Compound & Space group & System & Theory & Remark & Result \\
\hline
SrNi2As2O8 & R-3 & neutral As-on-Ni antisite, 52-atom simulation cell & DFT-PBEsol & - & net spin magnetization integrated over the cell 13 μ_B; largest local spin magnetic moment μ_spin 1.537 μ_B \\
CaScZn4 & F-43m & - & DFT (LDA) & - & DOS within ~0.4 eV of EF 0.585 states/eV per atom \\
Ag2SbAlS4 & P1 & neutral missing S atom (site 4 of 4), 32-atom simulation cell & DFT-r2SCAN & - & computed largest Eg near the Fermi energy 1.367 eV; computed HOMO-LUMO gap 1.367 eV \\
Ru3Rh3Co & R3m & (11-20) surface plane, slab thickness = 6.6 Å & SOGGA & - & work function φ 4.45 eV \\
TlAsTe2 & R3m & (11-20) surface, 10.4 Å film & DFT-r2SCAN & - & VBM depth below vacuum 4.82 eV \\
Sr2Rh2Ga3 & C2/m & Ru-for-Rh substitution, 1-in-8 replacement & DFT-HSE06 & - & ΔE_sub 1.18 eV \\
Hf2Sn & I4/mmm & - & vdW-DF-C09 & - & computed band gap 0.00 eV \\
NbVO5 & P21/m & (010) surface plane, slab thickness = 5.5 Å & vdW-DF & - & CBM depth below vacuum 4.80 eV \\
Cs2PtH4 & P42/mnm & (100) surface plane, slab thickness = 12.2 Å & DFT-HSE06 & - & CBM depth below vacuum 0.91 eV \\
ZrS & - & thin (100)-oriented layer, roughly 9 Å in thickness, outermost S sites occupied by Se & DFT-PBEsol & - & ⟨dNN⟩ 2.561 angstrom; height difference Δz between the highest and lowest atoms 7.919 angstrom; first-neighbor distance from a substitutional site to the film's host atoms 2.707 angstrom \\
Ba3WO6 & R-3 & - & DFT-r2SCAN & - & ρ_calc 6.205 g cm⁻³; ⟨dNN⟩ 2.152 angstrom; a-axis length 10.32 angstrom; c-axis length 12.04 angstrom; mean bond length at the W site for 6-fold coordination 1.949 angstrom \\
MnCrCo2Ge2 & C2/m & - & N12 & doubtful: it includes the strain energy of another functional's geometry & MnCoGe–CrCoGe mixing energy (P63/mmc endmembers as reference) -2.725 meV/atom \\